Simulation summary

| Crystal | Symmetry | Case | Method | Remark | Result |
|---|---|---|---|---|---|
| Rh5Al6 | Immm | (001) surface, ending in Rh over RhAl2 | r2SCAN meta-GGA | - | shift of the outer Rh atoms toward the vacuum, relative to the slab midplane -0.12 Å |
| α-ZnP<sub>2</sub>O<sub>6</sub> | C2/c | indium incorporated on the zinc sublattice, Δμ at the growth limit of lowest defect ΔH<sub>f</sub> | r2SCAN with HSE06 band edges | further charges may be stable | formation energy at the VBM for charge state +1 -3.37 eV; formation energy at the VBM for charge state 0 2.46 eV; formation energy at the VBM for charge state -1 8.21 eV |